r2SCAN+rVV10 run on antipolar orthorhombic (Pbca) HfO2 with Tm on 12.5% of the cation sites and compensating vacancies on 3.12% of the O sites, stress-free, one quasi-random Hf28Tm4O62 cell finished: mean atomic charge of Tm from Bader analysis = 2.21 e, mean atomic charge of Hf from Bader analysis = 2.72 e, mean atomic charge of O from Bader analysis = -1.37 e